Within one-shot HSE06 on r2SCAN+rVV10 orbitals and geometries, a slab model of the orthorhombic Pca21 HfO2 (111) surface (free-standing, 5 cation layers) (polar c axis, coverage of 2 H2O per 45 Å² on each face) (remark: not checked against measurements; sensitive to the arrangement of H; the k-mesh can miss a band edge) is found to have a bulk-referenced electron affinity (positive polarization face) of 0.94 eV and an Eea relative to the bulk conduction-band edge (negatively polarised face) of 2.58 eV.

Within HSE06 on r2SCAN+rVV10 geometries, a free-standing (110) film of 7 cation layers cut from tetragonal (P42/nmc) ZrO2 (indexed on a 3.6 × 3.6 × 5.2 Å cell, bare) (remark: not checked against measurements; it may have no barrier to the lower form; only metastable; the k-mesh can miss a band edge) is found to have a depth of the bulk conduction band minimum below the mean vacuum level of the two faces of 3.16 eV.

Within HSE06 on r2SCAN+rVV10 geometries, a free-standing (100) film of 6 cation layers cut from polar orthorhombic (Pca21) Hf0.5Zr0.5O2 (polar axis c, Hf and Zr in alternate planes, with 1 H2O taken up on each face per 26 Å² cell) (remark: not checked against measurements; sensitive to the arrangement of H; the k-mesh can miss a band edge) is found to have a bulk-referenced electron affinity (positive polarization face) of 2.22 eV and an Eea relative to the bulk conduction-band edge (negatively polarised face) of 2.43 eV.